Within r²SCAN, the 96 O atoms in amorphous InGaZnO4 (cooled at 3 K/ps) (defect-free, quenched sample 4) (remark: not checked against measurements; a learned potential made the glass) is found to have an initial-state σ(ΔEB) of O 1s across atoms of 0.34 eV, a most negative O 1s core-level binding-energy shift from the average (initial-state approximation) of -0.72 eV and an initial-state EB,max − ⟨EB⟩ for the O 1s level of these atoms of 0.93 eV. Within transition-state theory on rev-vdW-DF2//r2SCAN+rVV10, the reaction Ru(tmm)(CO)3 → Ru(tmm)(CO)2* + CO (Ru(tmm)(CO)3 = tricarbonyl(trimethylenemethane)ruthenium) at a full inhibitor layer of HCOOH (bound by HCOOH + OH* → CHO2* + H2O; 1.4 per nm²), less one molecule per cell, on methylated amorphous SiO2 (a model of SiOCH), with 2.8 Si-CH3 and 1.4 OH per nm² (1.45 nm² cell, gas at 10 Pa) (remark: not checked against measurements; an unconfirmed saddle; one patch of a glass that a learned potential made; the slab may have a lower form; with estimated vibrations) is found to have a base-10 logarithm of the per-site net rate in s⁻¹ at 150 °C, assuming no competing reactions of -17.1, a base-10 logarithm of the per-site net rate in s⁻¹ at 250 °C, assuming no competing reactions of -14.0 and a base-10 logarithm of the per-site net rate in s⁻¹ at 350 °C, assuming no competing reactions of -11.8.